Crystal  System  Method  Remark  Quadrupole coupling C_Q of ⁶⁷Zn [MHz]  Field-gradient asymmetry η
a-InGaZnO$_4$ at a low density of 5.53 g/cm³  Zn atom (neighbours O at 1.96, 1.99, 2.02 and 2.04 Å; nearest metal In at 2.99 Å; 2.67 Å from the defect) at interstitial H (charge +1; as a hydroxyl; nearest metals Zn at 2.4 Å, Zn at 2.5 Å, Zn at 2.7 Å, In at 3.1 Å and Ga at 3.4 Å)  LAK on r2SCAN geometries  such values missed their lab check; a learned potential made the glass; includes a lasting rearrangement of the glass  10.9  0.83